trigonal Li2ZrF6, metal: Li, role: anode by r2SCAN -> mean Li half-cell voltage on discharge to 0.05 V 1.21 V, specific capacity for lithium down to 0.05 V 489 mAh/g, ΔV/V (Li half-cell, discharged to 0.05 V) 20 %
PuNbO4 (C2/c) by r2SCAN -> mean Li half-cell voltage on discharge to 0.05 V 0.52 V, specific capacity for lithium down to 0.05 V 535 mAh/g, ΔV/V (Li half-cell, discharged to 0.05 V) 76 %
Ti2VS4 (C2/m) by r2SCAN+D4 -> mean Li half-cell voltage on discharge to 0.05 V 0.88 V, specific capacity for lithium down to 0.05 V 780 mAh/g, ΔV/V (Li half-cell, discharged to 0.05 V) 95 %
PaTaO5 (C2/c) by r2SCAN+rVV10 -> mean Li half-cell voltage on discharge to 0.05 V 0.55 V, specific capacity for lithium down to 0.05 V 545 mAh/g, ΔV/V (Li half-cell, discharged to 0.05 V) 63 %
UNpTiO6 (Pc) by r2SCAN -> mean Li half-cell voltage on discharge to 0.05 V 0.32 V, specific capacity for lithium down to 0.05 V 505 mAh/g, ΔV/V (Li half-cell, discharged to 0.05 V) 72 %
Sc3US4 (R-3m) by r2SCAN+rVV10 -> mean Li half-cell voltage on discharge to 0.05 V 0.21 V, specific capacity for lithium down to 0.05 V 428 mAh/g, ΔV/V (Li half-cell, discharged to 0.05 V) 87 %
UMoO5 (P222_1) by r2SCAN+rVV10 -> mean Li half-cell voltage on discharge to 0.05 V 1.02 V, specific capacity for lithium down to 0.05 V 647 mAh/g, ΔV/V (Li half-cell, discharged to 0.05 V) 59 %
ScAcS3 (Pnma) by r2SCAN+rVV10 -> mean Li half-cell voltage on discharge to 0.05 V 0.37 V, specific capacity for lithium down to 0.05 V 291 mAh/g, ΔV/V (Li half-cell, discharged to 0.05 V) 45 %
CrNpS3 (Pnma) by r2SCAN -> mean Li half-cell voltage on discharge to 0.05 V 0.91 V, specific capacity for lithium down to 0.05 V 417 mAh/g, ΔV/V (Li half-cell, discharged to 0.05 V) 79 %
Cr3Hf4S8 (C2/m) by r2SCAN -> mean Li half-cell voltage on discharge to 0.05 V 0.91 V, specific capacity for lithium down to 0.05 V 381 mAh/g, ΔV/V (Li half-cell, discharged to 0.05 V) 86 %